| crystal | space group | system | functional | remark | result |
|---|---|---|---|---|---|
| NaLaNi | P-3m1 | - | DFT-r2SCAN | - | crystallographic density Dx 3.89 g cm⁻³; E_compound − E_competing phases 30 meV per atom; cohesive energy of the solid 3.37 eV atom⁻¹; density of states at the Fermi level 0.80 per eV per atom |
| wurtzite CdSe | P63mc | neutral Cd vacancy, Cd-rich | r2SCAN+rVV10 | - | formation energy E_f 3.78 eV |
| (101) tantalum heminitride surface | P42/mnm | - | DFT-r2SCAN | perhaps lowered by a distortion | surface energy 2.26 J m⁻² |
| Gd2BiN | P4/nmm | - | DFT-r2SCAN | - | crystallographic density Dx 9.22 g cm⁻³; E_compound − E_competing phases 5 meV per atom; cohesive energy of the solid 5.21 eV atom⁻¹; density of states at the Fermi level 0.07 per eV per atom |